DFT results

formula  theory  remark  result
P3121 Te(10-10) on Fm-3m RbCl(100)  r2SCAN+rVV10  -  work of separation W_sep 0.204 J/m2; minimum interfacial distance 3.31 Å; interfacial dipole 0.589 eV
P212121 BaGeO3(001) on F-43m CdSe(110)  r2SCAN+rVV10  -  work of separation W_sep 0.440 J/m2; minimum interfacial distance 2.22 Å; interfacial dipole -1.25 eV
film of cubic AlAs (110) on perovskite KMgH3 (110), fit 2  r2SCAN+rVV10  -  work of separation W_sep 1.11 J/m2; minimum interfacial distance 1.63 Å; interfacial dipole 2.05 eV
film of rhombohedral RbLuS2 (0001) on orthorhombic Ag3PSe4 (010)  r2SCAN+rVV10  -  work of separation W_sep 0.338 J/m2; minimum interfacial distance 3.54 Å; interfacial dipole -2.71 eV
film of orthorhombic BaAg2 (011) on fcc Cu (110), fit 3  r2SCAN+rVV10  -  work of separation W_sep 1.85 J/m2; minimum interfacial distance 2.49 Å; work function of BaAg2 minus that of Cu -2.22 eV
film of wurtz-stannite Cu2MgSiS4 (010) on orthorhombic SrV2O6 (100)  r2SCAN+rVV10  -  work of separation W_sep 0.335 J/m2; minimum interfacial distance 1.97 Å; interfacial dipole -1.09 eV
film of cubic LaPd3 (100) on cubic TaN (100)  r2SCAN+rVV10  -  work of separation W_sep 2.46 J/m2; minimum interfacial distance 2.29 Å; work function of LaPd3 minus that of TaN 1.67 eV
film of tetragonal ScVO4 (101) on hexagonal CuAlO2 (10-10)  r2SCAN+rVV10  -  work of separation W_sep 0.903 J/m2; minimum interfacial distance 1.89 Å; interfacial dipole -1.44 eV
film of cubic BaZrO3 (100) on tetragonal PdS (001)  r2SCAN+rVV10  -  work of separation W_sep 1.21 J/m2; minimum interfacial distance 2.09 Å; interfacial dipole -1.22 eV
Cu (111)/YF3 (001)  r2SCAN+rVV10  this method failed a lab check: a work of adhesion's change between two substrates  work of separation W_sep 0.620 J/m2; work of adhesion (capped at twice the metal surface energy) 0.622 J/m2; equilibrium contact angle 132 degrees
Ni (111)/N-ended tungsten carbide-structured TaN (0001)  r2SCAN+rVV10  -  work of separation W_sep 3.72 J/m2; work of adhesion (capped at twice the metal surface energy) 3.72 J/m2; equilibrium contact angle 59.7 degrees; equilibrium interfacial distance d_0 1.58 Å
film of fcc Ag (110) on hcp Os (10-11), fit 4  r2SCAN+rVV10  -  work of separation W_sep 2.87 J/m2; minimum interfacial distance 2.70 Å; work function of Ag minus that of Os -1.18 eV
I41/amd Sn(100) on P63/mmc Pr(0001)  r2SCAN+rVV10  -  work of separation W_sep 2.17 J/m2; minimum interfacial distance 3.06 Å; work function of Sn minus that of Pr 0.753 eV
P63/mmc Sc2O2S(0001) on P-3c1 Mg4Nb2O9(0001)  r2SCAN+rVV10  -  work of separation W_sep 0.721 J/m2; minimum interfacial distance 2.03 Å; interfacial dipole 0.557 eV
Fm-3m Pt(111) on Fd-3m MgCu2(111)  r2SCAN+rVV10  -  work of separation W_sep 4.48 J/m2; minimum interfacial distance 2.57 Å; work function of Pt minus that of MgCu2 1.77 eV
film of cubic GaP (111)A on rhombohedral YOF (0001), fit 2  r2SCAN+rVV10  -  work of separation W_sep 0.671 J/m2; minimum interfacial distance 2.17 Å; interfacial dipole 0.793 eV
Tl(0001) on Ta-ended TaN(0001) (ε-TaN structure)  r2SCAN+rVV10  -  work of separation W_sep 2.89 J/m2; work of adhesion (capped at twice the metal surface energy) 0.938 J/m2; equilibrium contact angle 0 degrees; equilibrium interfacial distance d_0 2.19 Å
P4/mcc TaTe4(110) on Fm-3m LaN(100)  r2SCAN+rVV10  this method failed a lab check: work of separation  work of separation W_sep 0.729 J/m2
P63/mmc Ti2GaN(0001) on Im-3m Fe(111)  r2SCAN+rVV10  -  work of separation W_sep 4.28 J/m2; minimum interfacial distance 2.24 Å; work function of Ti2GaN minus that of Fe 1.05 eV
Sn (100)/VN (001)  r2SCAN+rVV10  -  work of separation W_sep 1.14 J/m2; work of adhesion (capped at twice the metal surface energy) 1.14 J/m2; equilibrium contact angle 22.1 degrees; equilibrium interfacial distance d_0 2.75 Å
film of tetragonal CuMnAs (100) on tetragonal Bi2O2Se (101)  r2SCAN+rVV10  this method failed a lab check: work of separation  work of separation W_sep 0.788 J/m2
P63/mmc La(0001) on Fm-3m PtIn2(111)  r2SCAN+rVV10  -  work of separation W_sep 2.26 J/m2; minimum interfacial distance 3.04 Å; work function of La minus that of PtIn2 -0.970 eV
LuOBr (2L)  r2SCAN+rVV10  -  ideal work of separation 0.277 J/m2; shear stiffness 20.2 GPa/nm; vertical gap between the layers' outermost atomic centres 2.84 Å
film of cubic Mo3Ge (100) on rhombohedral ScBO3 (10-14)  r2SCAN+rVV10  this method failed a lab check: work of separation  work of separation W_sep 1.00 J/m2
film of hexagonal PtSn (10-11) on bcc Mo (110)  r2SCAN+rVV10  -  work of separation W_sep 3.44 J/m2; minimum interfacial distance 2.54 Å; work function of PtSn minus that of Mo -0.0461 eV
film of bcc Li (111) on hexagonal Cr2AlC (0001)  r2SCAN+rVV10  -  work of separation W_sep 2.24 J/m2; minimum interfacial distance 2.75 Å; work function of Li minus that of Cr2AlC -1.82 eV
film of delafossite PtCoO2 (01-12) on hexagonal Ta4AlC3 (0001)  r2SCAN+rVV10  -  work of separation W_sep 4.19 J/m2; minimum interfacial distance 2.03 Å; work function of PtCoO2 minus that of Ta4AlC3 0.153 eV
film of cubic RbBr (110) on cubic Sc2O3 (110)  r2SCAN+rVV10  -  work of separation W_sep 0.530 J/m2; minimum interfacial distance 2.71 Å; interfacial dipole -0.355 eV
film of cubic CdTe (110) on cubic NaF (100), fit 2  r2SCAN+rVV10  -  work of separation W_sep 0.158 J/m2; minimum interfacial distance 2.38 Å; interfacial dipole 1.36 eV
film of orthorhombic Ba3P4 (010) on rhombohedral KErS2 (0001), fit 2  r2SCAN+rVV10  -  work of separation W_sep 0.636 J/m2; minimum interfacial distance 3.01 Å; interfacial dipole 2.37 eV
film of orthorhombic MoO3 (100) on tetragonal SrHBr (001)  r2SCAN+rVV10  -  work of separation W_sep 0.114 J/m2; minimum interfacial distance 2.85 Å; interfacial dipole 0.553 eV
R-3m Ba3As2O8(0001) on R-3c Al2O3(0001)  r2SCAN+rVV10  -  work of separation W_sep 1.64 J/m2; minimum interfacial distance 1.86 Å; interfacial dipole -2.21 eV